Computed values

RPBE on rescaled r²SCAN geometries run on Ir [Fm-3m], free-standing 3.11 nm thick (111) film, 14 atomic layers, with 7.8 N atoms/nm² adsorbed in an ordered layer on the top face finished: density of states at the Fermi level (per atom of the conductor) = 1.04 states/(eV atom)
LDA on PBEsol geometries run on PtAl [P213], antisite disorder, long-range order parameter 0.00, where 1 is ordered and 0 random (remark: the lattice partly rebuilt itself on relaxing; a cell changed shape, which a film might not allow; not fully relaxed) finished: density of states at the Fermi level = 0.32 states/(eV atom), energy above the perfect crystal = 0.271 eV/atom
r²SCAN on PBEsol geometries run on CuAl2 [I4/mcm], randomly placed Cl atoms on Al sites, 6.2 per 100 lattice sites, or 9% of the Al sites (remark: the lattice partly rebuilt itself on relaxing) finished: density of states at the Fermi level = 0.29 states/(eV atom)
RPBE on rescaled r²SCAN geometries run on Ti [P63/mmc], freestanding [0001]-oriented nanowire, 0.58 nm in diameter,, 7-atom repeat unit (remark: partly reconstructed from the ideal cut; a lower magnetic state may have been missed) finished: density of states at the Fermi level (broadened, with the Fermi level inside its gap) = 0.778 states/(eV atom)
LDA on PBEsol geometries run on Rh [Fm-3m], randomly distributed substitutional V on Rh sites, concentration of 12.0 per 100 host sites finished: density of states at the Fermi level = 1.1 states/(eV atom)
r²SCAN on PBEsol geometries run on Mo [Im-3m], randomly distributed substitutional F on Mo sites, concentration of 12.0 per 100 host sites (remark: the lattice partly rebuilt itself on relaxing) finished: density of states at the Fermi level = 0.60 states/(eV atom)
PBEsol + non-self-consistent spin-orbit coupling on rescaled r²SCAN geometries run on IrSi [Pnma], free-standing 0.83 nm thick (101) film, 12 atomic layers, both faces Ir-terminated and cut 0.21 Å above the next Si layer (remark: functionals differ widely on its moments) finished: density of states at the Fermi level = 0.679 states/(eV atom)
DFT (PBEsol) run on non-crystalline Ru50Ta50, prepared by the melt-quenching technique (remark: a learned potential made the glass) finished: density of states at the Fermi level = 0.76 states/(eV atom)
r2SCAN meta-GGA run on NTa2 [P-3m1], freestanding [10-10]-oriented nanowire, 0.62 nm in diameter,, wire stoichiometry Ta8N4, 12 atoms in the 1D unit cell (remark: magnetic here, unlike the bulk, perhaps spuriously; another spin state competes) finished: density of states at the Fermi level = 0.510 states/(eV atom)
r2SCAN meta-GGA run on WC [P-6m2], free-standing 1.28 nm thick (0001) film, 9 atomic layers, both faces W-terminated, with 6.8 Cl atoms/nm² adsorbed in an ordered layer on the top face finished: density of states at the Fermi level (per atom of the conductor) = 0.233 states/(eV atom)
r²SCAN on PBEsol geometries run on NZr [Fm-3m], randomly distributed substitutional Ti on Zr sites, Zr-site fraction 6%, overall site fraction 2.9/100 finished: density of states at the Fermi level = 0.33 states/(eV atom)
LDA on PBEsol geometries run on Si2Zr [Cmcm], randomly distributed substitutional Si on Zr sites, Zr-site fraction 35%, overall site fraction 11.8/100 (remark: the lattice partly rebuilt itself on relaxing; not fully relaxed) finished: density of states at the Fermi level = 0.31 states/(eV atom)